Computed values

## Ge7Si3 [R3m], +0.8% biaxial strain in the (11-20) plane
HSEsol results
calculated energy gap: 0.86 eV